Calculated properties

Compound & System & Method & Remark & Result \\
\hline
amorphous form of Ga$_{2}$O$_{3}$ & Ga atom (bonded to 5 O; 3.39 Å from the defect) at interstitial H (charge -1; as a hydroxyl; nearest metals Ga at 2.3 Å, Ga at 2.5 Å, Ga at 2.7 Å, Ga at 2.8 Å and Ga at 3.0 Å) & LAK on r2SCAN geometries & such values missed their lab check; a learned potential made the glass; metals trap two of the electrons; includes a lasting rearrangement of the glass & ⁷¹Ga quadrupole coupling constant (C_Q) 17.4 MHz \\
a-In–Ga–Zn–O with cation ratio In:Ga:Zn = 1:4:1 & Ga atom (bonded to 5 O; to 4 O without the defect; 3.70 Å from the defect) at an O vacancy (charge 0; the missing O was bonded to 3 Ga; nearest metals Ga at 1.5 Å, Ga at 1.6 Å, Ga at 2.6 Å, Ga at 3.5 Å and Zn at 3.5 Å) & HSE06 on r2SCAN geometries & such values missed their lab check; a learned potential made the glass & ⁷¹Ga quadrupole coupling constant (C_Q) -33.2 MHz \\
amorphous In-Ga mixed oxide with a molar In-to-Ga ratio of 1:2 & Ga atom (neighbours O at 1.83, 1.98, 2.10 and 2.21 Å; H at 1.56 Å; nearest metal Ga at 2.95 Å; 1.56 Å from the defect) at an O vacancy holding two H (charge 0; as two H on metals; the missing O was bonded to 3 Ga; nearest metals Ga at 1.9 Å, Ga at 2.3 Å, Ga at 2.4 Å, Ga at 2.9 Å and Ga at 3.0 Å) & HSE06 on r2SCAN geometries & such values missed their lab check; a learned potential made the glass & ⁷¹Ga quadrupole coupling constant (C_Q) -44.0 MHz; asymmetry parameter of the nuclear quadrupole interaction 0.24 \\
amorphous Ga-Zn oxide (Ga:Zn = 1:1) & Ga atom (bonded to 4 O; 3.09 Å from the defect) at an O vacancy holding one H (charge +1; as H on metal; the missing O was bonded to 2 Ga and 1 Zn; nearest metals Zn at 1.9 Å, Ga at 2.0 Å, Ga at 3.1 Å, Zn at 3.3 Å and Zn at 3.5 Å) & LAK on r2SCAN geometries & such values missed their lab check; a learned potential made the glass & ⁷¹Ga quadrupole coupling constant (C_Q) 16.6 MHz \\
amorphous InGaZnO$_{4}$ cooled from the melt at 3 K/ps & Ga atom (bonded to 4 O; 2.75 Å from the defect) at an O vacancy with one H 2.2 Å away (charge -1; as H on metal; the missing O was bonded to 1 In, 1 Ga and 2 Zn; the metals nearest to the vacant site are Ga at 1.7 Å, Zn at 1.8 Å, Zn at 2.3 Å, In at 2.4 Å and Zn at 2.9 Å) & DFT-r2SCAN & such values missed their lab check; a learned potential made the glass; metals trap two of the electrons, and in HSE06 such forms are almost never as stable as charge +1 & ⁷¹Ga quadrupole coupling constant (C_Q) -8.4 MHz; asymmetry parameter of the nuclear quadrupole interaction 0.68 \\
a-In–Ga–Zn–O with cation ratio In:Ga:Zn = 1:2:1 & Ga atom (bonded to 4 O; 3.17 Å from the defect) at an O vacancy holding one H (charge -1; as H on metal; the missing O was bonded to 2 Ga and 1 Zn; nearest metals Ga at 1.4 Å, Ga at 2.1 Å, Zn at 2.6 Å, Ga at 2.9 Å and Ga at 3.1 Å) & LAK on r2SCAN geometries & such values missed their lab check; a learned potential made the glass; it may ionize in a larger cell; metals trap two of the electrons, and in HSE06 such forms are almost never as stable as charge +1 & ⁷¹Ga quadrupole coupling constant (C_Q) 22.1 MHz \\
amorphous Ga-Zn mixed oxide with a molar Ga-to-Zn ratio of 1:2 & Ga atom (bonded to 4 O; 3.84 Å from the defect) at an O vacancy with one H 2.8 Å away (charge -1; as H on metal; the missing O was bonded to 3 Ga; the metals nearest to the vacant site are Ga at 1.5 Å, Ga at 1.6 Å, Ga at 2.5 Å, Zn at 3.3 Å and Zn at 3.7 Å) & HSE06 on r2SCAN geometries & such values missed their lab check; a learned potential made the glass; metals trap two of the electrons, and in HSE06 such forms are almost never as stable as charge +1 & ⁷¹Ga quadrupole coupling constant (C_Q) 24.2 MHz \\
amorphous In-Ga oxide (In:Ga = 1:5) & Ga atom (bonded to 5 O; 3.87 Å from the defect) at an O vacancy (charge 0; the missing O was bonded to 3 Ga; nearest metals Ga at 1.7 Å, Ga at 2.2 Å, Ga at 2.2 Å, Ga at 3.4 Å and Ga at 3.5 Å) & LAK on r2SCAN geometries & such values missed their lab check; a learned potential made the glass; includes a lasting rearrangement of the glass & ⁷¹Ga quadrupole coupling constant (C_Q) 20.4 MHz \\